crystal  space group  method  average distance between S and its 2 nearest neighbours [Å]
ordered In₀.₅Ga₀.₅Se₀.₇₅Te₀.₁₂₅S₀.₁₂₅  Amm2, No. 38  PBEsol  2.312